Crystal; System; Theory; Remark; 298 K reaction entropy at 1 bar [J/(mol K)]; ΔZPE_rxn [kJ mol⁻¹]
gas-phase reaction Ru(C2H5)Cp(CO) + SiH(OSiH3)3 → RuH(Si(OSiH3)3)(C2H5)Cp(CO); "second reactant: a molecular model of a hydride; surface modeled: silica"; ωB97X-D3(BJ); the bond is only partly broken in the product; -196.8; 9.3
gas-phase abstraction Rh(EtCp)(chd) + H → Rh(cyclo[C(CHCH3)CHCHCHCH])(chd) + H2; chd: 1,3-cyclohexadiene; ωB97X-D3(BJ); -; 36.0; -11.9
the gas-phase ligand exchange MoOCl4 + Zn(C2H5)2 → MoO(C2H5)Cl3 + Zn(C2H5)Cl; -; ωB97X-D3(BJ); -; -1.5; 4.3
vapor-phase conversion of Co(CH2CHCH2)(CO)2 into CoH(CH2CHCH2)(SiH3)(CO)2 via SiH4 oxidative addition; -; ωB97X-D3(BJ); the bond is only partly broken in the product; -147.3; 11.0
formation of Ti(SiH2Cl)(CH3)Cl2 from Ti(CH3)Cl3 and SiH2 via gas-phase insertion; -; ωB97X-D3(BJ); -; -140.5; 13.2
reaction of Al(CH3)2Cl with SiH2Cl2 to form Al(SiHCl2)(CH3)Cl and CH4 in the gas phase; -; ωB97X-D3(BJ); -; -13.1; 4.5
the gas-phase addition WO2Cl2 + HI → WO(OH)Cl2I; -; ωB97X-D3(BJ); -; -134.3; 14.5
SiBr4 + HCOOH → SiBr3OCHO + HBr (gas-phase protonolysis); -; ωB97X-D3(BJ); -; -4.6; -11.6